Task: estimate the HSE result for Au incorporated on the Ti sublattice in tetragonal SrTiO3 (total magnetization (μB): 0 for q = -1, 1 for q = -2) (remark: one charge is never the lowest (negative U); depends on the cell's size; may include a distortion of the host itself; such values missed their lab check).
Answer: relaxation energy in charge state -1, from the equilibrium geometry of charge state -2 1.24 eV, mean number of phonons emitted (Huang–Rhys factor) on relaxing in charge state -1 from the charge -2 geometry 23, effective phonon energy ħΩ in charge state -1, along the -1/-2 configuration coordinate 48 meV, relaxation energy in charge state -2, from the equilibrium geometry of charge state -1 1.27 eV, mean number of phonons emitted (Huang–Rhys factor) on relaxing in charge state -2 from the charge -1 geometry 24 and effective phonon energy ħΩ in charge state -2, along the -1/-2 configuration coordinate 47 meV